According to r2SCAN with HSE06's shift, a-Si43C49H8 (at.%, 2.507 g/cm3) (remark: a learned potential made the glass; this method failed a lab check: refractive index) has a refractive index at 633 nm of 2.694.
At the r2SCAN with HSE06's shift level, a-Si0.72La0.28O1.471N0.26 (remark: a learned potential made the glass) shows a refractive index at 633 nm of 1.739.
At the r2SCAN with HSE06's shift level, amorphous 57ZnO·30SiO<sub>2</sub>·13GeO<sub>2</sub> (remark: a learned potential made the glass) shows a refractive index at 633 nm of 1.746.
According to r2SCAN with HSE06's shift, amorphous Si37Al35La28 oxide (remark: a learned potential made the glass) has a refractive index at 633 nm of 1.735.
At the r2SCAN with HSE06's shift level, amorphous C57Si28H8N7 at 2.716 g/cm³ (remark: a learned potential made the glass; this method failed a lab check: refractive index) shows a refractive index at 633 nm of 2.981.
At the r2SCAN with HSE06's shift level, amorphous Zn64W20Si16 oxide (remark: a learned potential made the glass) shows a refractive index at 633 nm of 1.883.
At the r2SCAN with HSE06's shift level, amorphous C95Si5 at 3.483 g/cm³ (remark: a learned potential made the glass; this method failed a lab check: refractive index) shows a refractive index at 633 nm of 2.781.
According to r2SCAN with HSE06's shift, a-Si30N23O10H37 (2.432 g/cm3) (remark: a learned potential made the glass; this method failed a lab check: refractive index) has a refractive index at 633 nm of 1.912.
According to r2SCAN with HSE06's shift, a-(SnO2)0.79(HfO2)0.21 (remark: a learned potential made the glass) has a refractive index at 633 nm of 2.067.
According to r2SCAN with HSE06's shift, a-(ZnO)0.557(GeO2)0.309(SiO2)0.103(Ga2O3)0.031 (remark: a learned potential made the glass) has a refractive index at 633 nm of 1.839.
At the r2SCAN with HSE06's shift level, amorphous Ga70Si30 oxide (remark: a learned potential made the glass) shows a refractive index at 633 nm of 1.725.
According to r2SCAN with HSE06's shift, amorphous C55B30N10Si5 at 2.937 g/cm³ (remark: a learned potential made the glass; this method failed a lab check: refractive index) has a refractive index at 633 nm of 2.819.
At the r2SCAN with HSE06's shift level, a-B40N14H46 (at.%, 1.917 g/cm3) (remark: a learned potential made the glass; this method failed a lab check: refractive index) shows a refractive index at 633 nm of 2.207.
According to r2SCAN with HSE06's shift, amorphous Ga oxide (remark: a learned potential made the glass) has a refractive index at 633 nm of 1.896.
According to r2SCAN with HSE06's shift, a-(ZnO)0.53(SnO2)0.47 (remark: a learned potential made the glass) has a refractive index at 633 nm of 2.074.
According to r2SCAN with HSE06's shift, amorphous Zn58Si30W12 oxide (remark: a learned potential made the glass) has a refractive index at 633 nm of 1.789.